When LaCeAu2Sb2Bi2 (Pmm2) (1 + 1 superlattice) is calculated with GGA-PBEsol, the spin polarisation near the Fermi level is 30.88 % and the largest spin moment on one atom is 0.391 μB. We ran r2SCAN+D3(BJ) on VSe2 (R3m, rhombohedral) and found that its spin polarisation near the Fermi level is 45.06 % and its largest spin moment on one atom is 1.271 μB. When MnFeCo (Cmmm, orthorhombic) (1/1 superlattice) is calculated with GGA-PBEsol, the spin polarisation near the Fermi level is 14.50 % and the largest spin moment on one atom is 2.399 μB. We ran GAM on NdCo2Cd (Pmma, orthorhombic) and found that its spin polarisation near the Fermi level is 46.84 % and its largest spin moment on one atom is 3.355 μB. When TiWSi2O8 (Imm2) (1 + 1 superlattice) is calculated with r²SCAN, the spin polarisation near the Fermi level is 31.65 %. We ran rVV10 on a sheet of Mn2Ga2Se5 (two layers, parallel, Se over Ga) (remark: doubtful) and found that its spin polarisation near the Fermi level is -0.81 %. When Rh3Ni (Pm-3m, cubic) is calculated with GGA-PBEsol, the spin polarisation near the Fermi level is -6.05 %. We ran rMS-RPBEl on MnFe2Si (Fm-3m) (remark: doubtful: the average over energy may be far from the value at the Fermi level itself, and can even change the other way) and found that its spin polarisation near the Fermi level is 97.21 %.